[r²SCAN + SOC] TaPtTe5 [No. 63], conduction electrons (remark: The undoped crystal's own electrons and holes change the coefficient by 10 μV/K or more up to 10²⁰ per cm³ at 300 K, up to 10²⁰ at 600 K and up to 10²¹ at 900 K, and the second set's often at heavier doping and lower temperature too. Those values, of which some even have their sign reversed, hang on the overlap, and on giving electrons and holes the same relaxation time. r2SCAN can close a real gap): thermopower S with 1e+18 carriers/cm³ at 900 K = 9 μV/K, thermopower S with 1e+19 carriers/cm³ at 900 K = 9 μV/K, thermopower S with 1e+20 carriers/cm³ at 900 K = 10 μV/K, thermopower S with 1e+21 carriers/cm³ at 900 K = 16 μV/K
[r²SCAN + SOC] CuGaS2 (copper thiogallate) [No. 31], hole-type charge carriers (remark: The undoped crystal's own electrons and holes change the coefficient by 10 μV/K or more up to 10¹⁹ per cm³ at 300 K, up to 10²⁰ at 600 K and up to 10²⁰ at 900 K, and the second set's often at heavier doping and lower temperature too. Those values, of which some even have their sign reversed, hang on the gap, and on giving electrons and holes the same relaxation time. r2SCAN can close a real gap. HSE06 gives these bands a gap of 0.73 eV): thermopower S with 1e+18 carriers/cm³ at 900 K = -31 μV/K, thermopower S with 1e+19 carriers/cm³ at 900 K = -9 μV/K, thermopower S with 1e+20 carriers/cm³ at 900 K = 134 μV/K, thermopower S with 1e+21 carriers/cm³ at 900 K = 64 μV/K
[r²SCAN + SOC] melilite-type La2Be2GeO7, conduction electrons: thermopower S with 1e+18 carriers/cm³ at 900 K = -610 μV/K, thermopower S with 1e+19 carriers/cm³ at 900 K = -413 μV/K, thermopower S with 1e+20 carriers/cm³ at 900 K = -226 μV/K, thermopower S with 1e+21 carriers/cm³ at 900 K = -84 μV/K
[r²SCAN + SOC] Cu2HgGeSe2S2 [Fmm2], holes (remark: The undoped crystal's own electrons and holes change the coefficient by 10 μV/K or more up to 10¹⁸ per cm³ at 300 K, up to 10¹⁹ at 600 K and up to 10²⁰ at 900 K, and the second set's often at heavier doping and lower temperature too. Those values, of which some even have their sign reversed, hang on the gap, and on giving electrons and holes the same relaxation time. r2SCAN usually makes a gap too narrow. HSE06 gives these bands a gap of 0.81 eV): thermopower S with 1e+18 carriers/cm³ at 900 K = -93 μV/K, thermopower S with 1e+19 carriers/cm³ at 900 K = -30 μV/K, thermopower S with 1e+20 carriers/cm³ at 900 K = 290 μV/K, thermopower S with 1e+21 carriers/cm³ at 900 K = 175 μV/K
[HSE06 + SOC] YAuTe2 [No. 38], hole-type charge carriers: thermopower S with 1e+18 carriers/cm³ at 900 K = -3 μV/K, thermopower S with 1e+19 carriers/cm³ at 900 K = -3 μV/K, thermopower S with 1e+20 carriers/cm³ at 900 K = -3 μV/K, thermopower S with 1e+21 carriers/cm³ at 900 K = -5 μV/K
[r²SCAN + SOC] Ca3Al2Si2 [No. 71], conduction electrons (remark: The undoped crystal's own electrons and holes change the coefficient by 10 μV/K or more up to 10²¹ per cm³ at 300 K, up to 10²¹ at 600 K and up to 10²¹ at 900 K, and the second set's often at heavier doping and lower temperature too. Those values, of which some even have their sign reversed, hang on the overlap, and on giving electrons and holes the same relaxation time. r2SCAN can close a real gap. HSE06 gives these bands no gap): thermopower S with 1e+18 carriers/cm³ at 900 K = -4 μV/K, thermopower S with 1e+19 carriers/cm³ at 900 K = -4 μV/K, thermopower S with 1e+20 carriers/cm³ at 900 K = -4 μV/K, thermopower S with 1e+21 carriers/cm³ at 900 K = -3 μV/K
[HSE06 + SOC] Mg2SnGeN4 [Pmn21], electrons: thermopower S with 1e+18 carriers/cm³ at 900 K = -443 μV/K, thermopower S with 1e+19 carriers/cm³ at 900 K = -250 μV/K, thermopower S with 1e+20 carriers/cm³ at 900 K = -94 μV/K
[HSE06 + SOC] AgScF4 [No. 14], hole-type charge carriers: thermopower S with 1e+18 carriers/cm³ at 900 K = 799 μV/K, thermopower S with 1e+19 carriers/cm³ at 900 K = 601 μV/K, thermopower S with 1e+20 carriers/cm³ at 900 K = 403 μV/K, thermopower S with 1e+21 carriers/cm³ at 900 K = 208 μV/K